Calculated properties

At the HSE06 hybrid DFT level, a N-on-O substitution adjacent to an O vacancy in monoclinic HfO2 (#14) (on the O site with 4 Hf neighbours at a mean 2.20 Å and the O site with 4 Hf neighbours at a mean 2.20 Å, net spin 1 μB at charge 0 and 0 μB at charge -1, in a metastable form at charge 0) (remark: such values missed their lab check) shows a 0 K emission peak width (FWHM) for capture of a CBM electron by the 0 charge state of 0.47 eV.